DFT results

| crystal | system | method | remark | C_Q(⁶⁷Zn) [MHz] | asymmetry parameter η of the electric field gradient tensor |
|---|---|---|---|---|---|
| amorphous InGaZnO4 | Zn atom (bonded to 4 O; 3.13 Å from the defect) at an O vacancy (charge 0; the missing O was bonded to 3 In and 1 Zn; nearest metals In at 1.5 Å, In at 2.0 Å, In at 2.4 Å, Zn at 2.5 Å and Zn at 3.1 Å) | DFT-r2SCAN | such values missed their lab check; a learned potential made the glass | -16.4 | 0.52 |